Task: estimate the DFT (r2SCAN) result for one argon atom introduced into the amorphous Ta<sub>4</sub>N<sub>5</sub> structure (zero-point energy omitted, average of the model structures) (remark: not checked against measurements; a cell of the glass isn't fully settled; the settled glass's own saddles weren't calculated, which makes the barrier unsure; a most stable site has a host atom moved to another place, and a lower one may have been missed; leaves out a cell with no converged saddle; for H in metallic glasses such barriers are mostly above the measured ones; a learned potential made the glass).
Answer: energy barrier to diffusion E<sub>diff</sub> 5.05 eV

Q: What does PBEsol on rescaled r²SCAN geometries give for one fluorine atom introduced into the amorphous Ta<sub>2</sub>N structure (in one cell, at the highest saddle of the easiest endless path, with nearby atoms Ta 2.00, Ta 2.18, N 2.23, Ta 2.39, Ta 2.43 Å away, without zero-point energy) (remark: not checked against measurements; a site's energy may be too low, if the glass itself settled; a most stable site has a host atom moved to another place, and a lower one may have been missed; for H in metallic glasses such barriers are mostly above the measured ones; a learned potential made the glass)?
A: The energy barrier to diffusion E<sub>diff</sub> is 2.53 eV.

Task: estimate the DFT (r2SCAN) result for one chlorine atom introduced into the amorphous Ta<sub>50</sub>C<sub>25</sub>N<sub>25</sub> structure (zero-point energy omitted, average of the model structures) (remark: not checked against measurements; a site's energy may be too low, if the glass itself settled; a most stable site has a host atom moved to another place, and a lower one may have been missed; the glass itself settled at a site, which makes this unsure; for H in metallic glasses such barriers are mostly above the measured ones; a learned potential made the glass).
Answer: energy barrier to diffusion E<sub>diff</sub> 4.55 eV

Task: estimate the DFT (r2SCAN) result for one nitrogen atom introduced into the amorphous Ta<sub>50</sub>N<sub>32</sub>O<sub>18</sub> structure (without zero-point correction, top of the lowest-barrier long-range migration path in one cell, tantalum neighbors at 2.01, 2.02 and 2.10 Å) (remark: not checked against measurements; a cell of the glass isn't fully settled; the settled glass's own saddles weren't calculated, which makes the barrier unsure; a most stable site has a host atom moved to another place, and a lower one may have been missed; exchange with the host's own atoms wasn't searched, and may be easier; for H in metallic glasses such barriers are mostly above the measured ones; a learned potential made the glass).
Answer: energy barrier to diffusion E<sub>diff</sub> 2.72 eV

Q: What does DFT (r2SCAN) give for one chlorine atom introduced into the amorphous W<sub>2</sub>N structure (in one cell, at the highest saddle of the easiest endless path, with nearby atoms W 2.40, W 2.47, W 2.49, N 2.57, W 2.57, N 2.62, N 2.66, W 2.71, W 2.95 Å away, without zero-point energy) (remark: not checked against measurements; the glass itself settled at a saddle, which makes this unsure; a most stable site has a host atom moved to another place, and a lower one may have been missed; for H in metallic glasses such barriers are mostly above the measured ones; a learned potential made the glass)?
A: The energy barrier to diffusion E<sub>diff</sub> is 3.65 eV.

Q: What does DFT (r2SCAN) give for one boron atom introduced into the amorphous WSi<sub>2</sub> structure (in one cell, at the highest saddle of the easiest endless path, with nearby atoms Si 1.96, Si 2.03, W 2.16, W 2.28, W 2.50 Å away, without zero-point energy) (remark: not checked against measurements; the glass itself settled at a site, which makes this unsure; for H in metallic glasses such barriers are mostly above the measured ones; a learned potential made the glass)?
A: The energy barrier to diffusion E<sub>diff</sub> is 1.70 eV.

Q: What does DFT (r2SCAN) give for one helium atom introduced into the amorphous Ti<sub>42</sub>Si<sub>8</sub>N<sub>50</sub> structure (zero-point energy omitted, average of the model structures) (remark: not checked against measurements; a cell of the glass isn't fully settled; the settled glass's own saddles weren't calculated, which makes the barrier unsure; a most stable site has a host atom moved to another place, and a lower one may have been missed; for H in metallic glasses such barriers are mostly above the measured ones; a learned potential made the glass)?
A: The energy barrier to diffusion E<sub>diff</sub> is 2.10 eV.

Q: What does DFT (r2SCAN) give for an extra C atom in amorphous TaC (in one cell, at the highest saddle of the easiest endless path, with nearby atoms C 1.46, Ta 2.01, Ta 2.04, Ta 2.11 Å away, without zero-point energy) (remark: not checked against measurements; the glass itself settled at a site, which makes this unsure; a cell of the glass isn't fully settled; the settled glass's own saddles weren't calculated, which makes the barrier unsure; a most stable site has a host atom moved to another place, and a lower one may have been missed; the chain of hops may not join up in DFT; exchange with the host's own atoms wasn't searched, and may be easier; for H in metallic glasses such barriers are mostly above the measured ones; a learned potential made the glass)?
A: The energy barrier to diffusion E<sub>diff</sub> is 3.83 eV.

Q: What does RPBE on rescaled r²SCAN geometries give for one carbon atom introduced into the amorphous Ti<sub>42</sub>C<sub>17</sub>N<sub>41</sub> structure (one supercell, rate-limiting saddle of the lowest-barrier percolating path, C at 1.36 Å and Ti at 2.00, 2.01 and 2.22 Å nearby, without ZPE) (remark: not checked against measurements; the glass itself settled at a saddle, which makes this unsure; a most stable site has a host atom moved to another place, and a lower one may have been missed; an unconverged hop may be higher; exchange with the host's own atoms wasn't searched, and may be easier; for H in metallic glasses such barriers are mostly above the measured ones; a learned potential made the glass)?
A: The energy barrier to diffusion E<sub>diff</sub> is 3.23 eV.

Task: estimate the RPBE on rescaled r²SCAN geometries result for an extra N atom in amorphous W64B20N16 (in one cell, at the highest saddle of the easiest endless path, with nearby atoms B 1.41, W 2.02, W 2.06 Å away, without zero-point energy) (remark: not checked against measurements; a site's energy may be too low, if the glass itself settled; a most stable site has a host atom moved to another place, and a lower one may have been missed; exchange with the host's own atoms wasn't searched, and may be easier; for H in metallic glasses such barriers are mostly above the measured ones; a learned potential made the glass).
Answer: energy barrier to diffusion E<sub>diff</sub> 2.62 eV

Q: What does DFT (r2SCAN) give for one boron atom introduced into the amorphous Ti<sub>35</sub>Al<sub>15</sub>N<sub>50</sub> structure (one supercell, rate-limiting saddle of the lowest-barrier percolating path, N at 1.36 Å and Ti at 2.14, 2.21 and 2.40 Å nearby, without ZPE) (remark: not checked against measurements; the glass itself settled at a site, which makes this unsure; the glass itself settled at a saddle, which makes this unsure; a most stable site has a host atom moved to another place, and a lower one may have been missed; for H in metallic glasses such barriers are mostly above the measured ones; a learned potential made the glass)?
A: The energy barrier to diffusion E<sub>diff</sub> is 3.30 eV.

Q: What does DFT (r2SCAN) give for one sulfur atom introduced into the amorphous WN structure (one supercell, at the highest saddle point of the lowest-barrier percolating path, neighbors N 2.17, W 2.25, W 2.26, W 2.58, W 2.64, W 2.84 Å, no zero-point energy) (remark: not checked against measurements; the glass itself settled at a site, which makes this unsure; a most stable site has a host atom moved to another place, and a lower one may have been missed; an unconverged hop may be higher; for H in metallic glasses such barriers are mostly above the measured ones; a learned potential made the glass)?
A: The energy barrier to diffusion E<sub>diff</sub> is 4.46 eV.

Task: estimate the PBEsol on rescaled r²SCAN geometries result for one sulfur atom introduced into the amorphous W<sub>2</sub>N structure (zero-point energy omitted, average of the model structures) (remark: not checked against measurements; a site's energy may be too low, if the glass itself settled; the glass itself settled at a saddle, which makes this unsure; a cell of the glass isn't fully settled; the settled glass's own saddles weren't calculated, which makes the barrier unsure; a most stable site has a host atom moved to another place, and a lower one may have been missed; an unconverged hop may be higher; leaves out a cell with no converged saddle; for H in metallic glasses such barriers are mostly above the measured ones; a learned potential made the glass).
Answer: energy barrier to diffusion E<sub>diff</sub> 3.65 eV

Task: estimate the DFT (r2SCAN) result for one nitrogen atom introduced into the amorphous Mo<sub>2</sub>C structure (zero-point energy omitted, average of the model structures) (remark: not checked against measurements; a saddle's energy may be too low, if the glass itself settled; a most stable site has a host atom moved to another place, and a lower one may have been missed; a cell of the glass isn't fully settled; the settled glass's own saddles weren't calculated, which makes the barrier unsure; for H in metallic glasses such barriers are mostly above the measured ones; a learned potential made the glass).
Answer: energy barrier to diffusion E<sub>diff</sub> 2.44 eV

Task: estimate the PBEsol on rescaled r²SCAN geometries result for one bromine atom introduced into the amorphous TiSi structure (in one cell, at the highest saddle of the easiest endless path, with nearby atoms Ti 2.42, Ti 2.52, Ti 2.55, Si 2.56, Ti 2.56, Si 2.77, Ti 2.77 Å away, without zero-point energy) (remark: not checked against measurements; a site's energy may be too low, if the glass itself settled; a most stable site has a host atom moved to another place, and a lower one may have been missed; an unconverged hop may be higher; the chain of hops may not join up in DFT; for H in metallic glasses such barriers are mostly above the measured ones; a learned potential made the glass).
Answer: energy barrier to diffusion E<sub>diff</sub> 2.66 eV

Task: estimate the PBEsol on rescaled r²SCAN geometries result for an extra F atom in amorphous Ti35Si22N43 (in one cell, at the highest saddle of the easiest endless path, with nearby atoms Ti 1.99, Ti 2.00, Si 2.40 Å away, without zero-point energy) (remark: not checked against measurements; a site's energy may be too low, if the glass itself settled; a most stable site has a host atom moved to another place, and a lower one may have been missed; for H in metallic glasses such barriers are mostly above the measured ones; a learned potential made the glass).
Answer: energy barrier to diffusion E<sub>diff</sub> 2.84 eV

Q: What does PBEsol on rescaled r²SCAN geometries give for one boron atom introduced into the amorphous Ta<sub>2</sub>N structure (one supercell, at the highest saddle point of the lowest-barrier percolating path, neighbors N 2.13, Ta 2.15, Ta 2.19, Ta 2.26, Ta 2.31, Ta 2.63 Å, no zero-point energy) (remark: not checked against measurements; a site's energy may be too low, if the glass itself settled; a most stable site has a host atom moved to another place, and a lower one may have been missed; for H in metallic glasses such barriers are mostly above the measured ones; a learned potential made the glass)?
A: The energy barrier to diffusion E<sub>diff</sub> is 3.73 eV.